When V$_{10}$Mo in C2/m is calculated with HISS, the DOS within ~0.4 eV of E$_F$ is 1.100 states/eV per atom. We ran DFT-PBEsol on selenium on the phosphorus site (Se$_{P}$) in ordered Mg$_{0.5}$Zn$_{0.5}$SiP$_2$ in I$\bar{4}$ (1 in 16) and found that its substitution energy is 0.55 eV. We ran DFT-r2SCAN on MgSc$_2$Hf(110) surface in P4/mmm (6.8 Å film) and found that its electron work function is 3.36 eV. We ran DFT-HSE06 on a neutral tellurium-on-mercury antisite defect (Te$_{Hg}$) in HgZn$_2$Te$_3$ in Cm (30-atom cell, from the pure elements) (remark: doubtful: it includes the strain energy of another functional's geometry) and found that its ΔE$_f$ is 2.18 eV.